Within PBEsol, the TiNbAlC (11-20) surface (P-3m1, #164) (4.6-Å-thick slab) is found to have a calculated bandgap energy of 0.0 eV.
the polar orthorhombic HfO2 (1 0 0) surface (Pca2_1, #29) (10.4-Å-thick slab) was studied in PBEsol, where its ionization potential (IP) equals 7.2 eV.
The (11-20) surface of Be2BiI (P3m1) (6.2 Å film) was studied in r2SCAN (remark: doubtful: the cells may differ in a second way, such as a distortion that only some of them made, so their differences needn't come from the stated change), where its EA equals 3.9 eV.
Within PBEsol, a neutral nickel monovacancy (VNi) in PtCuNi (F-43m, #216) (supercell of 24 atoms) is found to have a DOS near E_F (about ±0.4 eV) of 1.285 states/eV per atom, a spin polarisation of the electronic states near the Fermi level of -49.16 %, a total spin moment per cell of 7.226 μB and a max. atomic spin moment m_s of 0.822 μB.
coloradoite (HgTe) was studied in PET-OMat-S+D3(BJ) (machine-learned potential), where its maximum phonon frequency at Γ (simulation cell) equals 132.3 cm^-1.
Within SevenNet-0 (machine-learned potential), the (010) surface of GaTaO4 (Pmc21) (10.0 Å film) is found to have a surface energy per unit area of 0.3 J/m^2.
Si6Ge5C (Cm, #8) was studied in r2SCAN, where its calculated largest spacing between adjacent energy levels near the Fermi level equals 0.348 eV and its calculated energy gap between occupied and unoccupied states equals 0.348 eV.
Within PBE, a substitutional selenium impurity at the bromine site (SeBr) in K2PtBr4 (P4/mmm, #123) (ε_biaxial = +2.4%, strain plane (001) in the ordered-cell basis, Se doping level 6.25%) is found to have a calculated largest spacing between adjacent energy levels near the Fermi level of 0.809 eV and a calculated energy gap between occupied and unoccupied states of 0.272 eV.